First-principles data

compound	symmetry	method	result
Al6La4O15	#15	r2SCAN meta-GGA	5d orbital population per La atom (occupied states) 1.1; DOS-weighted average of E − E_VBM over occupied La 5d states -2.02 eV; 4f orbital population per La atom (occupied states) 0.2; DOS-weighted average of E − E_VBM over occupied La 4f states -1.19 eV; 3p orbital population per Al atom (occupied states) 0.7; DOS-weighted average of E − E_VBM over occupied Al 3p states -2.83 eV
alpha-Lu2Si2O7	-	r2SCAN meta-GGA	2p orbital population per O atom (occupied states) 5.1; DOS-weighted average of E − E_VBM over occupied O 2p states -2.86 eV
AlInCu2Se2S2	#1	r2SCAN meta-GGA	3d orbital population per Cu atom (occupied states) 9.8; DOS-weighted average of E − E_VBM over occupied Cu 3d states -1.63 eV; 5s orbital population per In atom (occupied states) 1.0; DOS-weighted average of E − E_VBM over occupied In 5s states -6.92 eV; 5p orbital population per In atom (occupied states) 1.5; 3p orbital population per Al atom (occupied states) 1.6
InSbO4	#14	r2SCAN meta-GGA	5p orbital population per Sb atom (occupied states) 1.1; DOS-weighted average of E − E_VBM over occupied Sb 5p states -4.66 eV; 2p orbital population per O atom (occupied states) 5.0; DOS-weighted average of E − E_VBM over occupied O 2p states -2.40 eV
CuPt4La2Sb3	#115	r2SCAN meta-GGA	5d orbital population per La atom (occupied states) 2.2; occupied La 5d band center relative to the Fermi level -2.66 eV; 4f orbital population per La atom (occupied states) 0.2; occupied La 4f band center relative to the Fermi level -2.01 eV; 5d orbital population per Pt atom (occupied states) 9.1; occupied Pt 5d band center relative to the Fermi level -3.62 eV
RbInGa2Cl8	P-3	r2SCAN+rVV10	4p orbital population per Rb atom (occupied states) 6.0; DOS-weighted average of E − E_VBM over occupied Rb 4p states -9.70 eV; 5s orbital population per In atom (occupied states) 2.0; DOS-weighted average of E − E_VBM over occupied In 5s states -1.57 eV; 5p orbital population per In atom (occupied states) 0.7; 4s orbital population per Ga atom (occupied states) 0.9
IrSr3Ge3	#63	r2SCAN meta-GGA	5d orbital population per Ir atom (occupied states) 8.3; occupied Ir 5d band center relative to the Fermi level -2.33 eV; 4s orbital population per Ge atom (occupied states) 1.6; occupied Ge 4s band center relative to the Fermi level -8.34 eV; 4p orbital population per Ge atom (occupied states) 3.4; occupied Ge 4p band center relative to the Fermi level -2.27 eV
Bi2IrZr6	#189	r2SCAN meta-GGA	4d orbital population per Zr atom (occupied states) 3.1; occupied Zr 4d band center relative to the Fermi level -1.76 eV; 5d orbital population per Ir atom (occupied states) 7.8; occupied Ir 5d band center relative to the Fermi level -3.35 eV; 6s orbital population per Bi atom (occupied states) 1.6; occupied Bi 6s band center relative to the Fermi level -11.75 eV
KLiSnF6	P-31c	r2SCAN meta-GGA	2p orbital population per F atom (occupied states) 5.7; DOS-weighted average of E − E_VBM over occupied F 2p states -0.89 eV
Ga3Cu2Zr2	#63	r2SCAN meta-GGA	4d orbital population per Zr atom (occupied states) 3.0; occupied Zr 4d band center relative to the Fermi level -1.92 eV; 3d orbital population per Cu atom (occupied states) 9.7; occupied Cu 3d band center relative to the Fermi level -3.35 eV; 4s orbital population per Ga atom (occupied states) 1.1; occupied Ga 4s band center relative to the Fermi level -6.98 eV
ScMnBa2Se5	#36	r2SCAN+rVV10	5p orbital population per Ba atom (occupied states) 6.0; occupied Ba 5p band center relative to the Fermi level -12.33 eV; 3d orbital population per Mn atom (occupied states) 5.3; occupied Mn 3d band center relative to the Fermi level -2.94 eV; 3d orbital population per Sc atom (occupied states) 1.6; 4p orbital population per Se atom (occupied states) 5.0
perovskite-type Rh3EuB	-	r2SCAN meta-GGA	5d orbital population per Eu atom (occupied states) 1.9; occupied Eu 5d band center relative to the Fermi level -2.52 eV; 4f orbital population per Eu atom (occupied states) 6.5; occupied Eu 4f band center relative to the Fermi level -0.51 eV; 4d orbital population per Rh atom (occupied states) 8.2; occupied Rh 4d band center relative to the Fermi level -2.33 eV
InIr4La2Si3	#115	r2SCAN meta-GGA	5s orbital population per In atom (occupied states) 1.1; occupied In 5s band center relative to the Fermi level -6.51 eV; 5p orbital population per In atom (occupied states) 2.0; occupied In 5p band center relative to the Fermi level -4.17 eV; 3p orbital population per Si atom (occupied states) 2.8; occupied Si 3p band center relative to the Fermi level -4.04 eV
CaMn3O13P3	#11	r2SCAN+U	3d orbital population per Mn atom (occupied states) 4.9; DOS-weighted average of E − E_VBM over occupied Mn 3d states -3.75 eV; 3p orbital population per P atom (occupied states) 1.0; DOS-weighted average of E − E_VBM over occupied P 3p states -5.88 eV; 2p orbital population per O atom (occupied states) 5.1; DOS-weighted average of E − E_VBM over occupied O 2p states -3.67 eV
Ti2V2Ru	I4/mmm	r2SCAN meta-GGA	3d orbital population per Ti atom (occupied states) 2.9; occupied Ti 3d band center relative to the Fermi level -1.87 eV; 3d orbital population per V atom (occupied states) 3.9; occupied V 3d band center relative to the Fermi level -1.55 eV; 4d orbital population per Ru atom (occupied states) 7.4; occupied Ru 4d band center relative to the Fermi level -2.76 eV
ScSr3P3	#14	r2SCAN+rVV10	3d orbital population per Sc atom (occupied states) 1.8; 3p orbital population per P atom (occupied states) 4.7; DOS-weighted average of E − E_VBM over occupied P 3p states -0.91 eV
SrMn(SeO3)2	P21/c	r2SCAN+U	3d orbital population per Mn atom (occupied states) 5.2; DOS-weighted average of E − E_VBM over occupied Mn 3d states -2.12 eV; 4p orbital population per Se atom (occupied states) 2.1; DOS-weighted average of E − E_VBM over occupied Se 4p states -5.45 eV; 2p orbital population per O atom (occupied states) 5.0; DOS-weighted average of E − E_VBM over occupied O 2p states -3.37 eV
NiCoPdS4	Imma	r2SCAN meta-GGA	3d orbital population per Ni atom (occupied states) 8.5; occupied Ni 3d band center relative to the Fermi level -2.86 eV; 3d orbital population per Co atom (occupied states) 7.7; occupied Co 3d band center relative to the Fermi level -2.07 eV; 4d orbital population per Pd atom (occupied states) 8.9; occupied Pd 4d band center relative to the Fermi level -3.14 eV
OsAuBr6	#12	r2SCAN+rVV10	5d orbital population per Au atom (occupied states) 9.4; DOS-weighted average of E − E_VBM over occupied Au 5d states -3.60 eV; 5d orbital population per Os atom (occupied states) 6.3; DOS-weighted average of E − E_VBM over occupied Os 5d states -3.01 eV; 4p orbital population per Br atom (occupied states) 5.2; DOS-weighted average of E − E_VBM over occupied Br 4p states -2.92 eV
Al4Ga3Sr	#123	r2SCAN meta-GGA	4s orbital population per Ga atom (occupied states) 1.0; occupied Ga 4s band center relative to the Fermi level -7.33 eV; 4p orbital population per Ga atom (occupied states) 2.6; occupied Ga 4p band center relative to the Fermi level -3.53 eV; 3p orbital population per Al atom (occupied states) 2.0; occupied Al 3p band center relative to the Fermi level -4.15 eV
BiV5O10	P1	r2SCAN+U	6s orbital population per Bi atom (occupied states) 1.8; DOS-weighted average of E − E_VBM over occupied Bi 6s states -10.33 eV; 6p orbital population per Bi atom (occupied states) 1.8; DOS-weighted average of E − E_VBM over occupied Bi 6p states -3.55 eV; 3d orbital population per V atom (occupied states) 3.0; DOS-weighted average of E − E_VBM over occupied V 3d states -3.56 eV
In4Ag4Ba	#137	r2SCAN meta-GGA	5p orbital population per Ba atom (occupied states) 6.0; occupied Ba 5p band center relative to the Fermi level -14.14 eV; 4d orbital population per Ag atom (occupied states) 9.8; occupied Ag 4d band center relative to the Fermi level -5.16 eV; 5s orbital population per In atom (occupied states) 1.3; occupied In 5s band center relative to the Fermi level -5.57 eV
ErCo3Si2	Imma	r2SCAN meta-GGA	5d orbital population per Er atom (occupied states) 2.3; occupied Er 5d band center relative to the Fermi level -2.74 eV; 3d orbital population per Co atom (occupied states) 8.0; occupied Co 3d band center relative to the Fermi level -1.80 eV; 3p orbital population per Si atom (occupied states) 2.9; occupied Si 3p band center relative to the Fermi level -4.22 eV
Ir2TiHfY	#119	r2SCAN meta-GGA	5d orbital population per Ir atom (occupied states) 8.0; occupied Ir 5d band center relative to the Fermi level -3.25 eV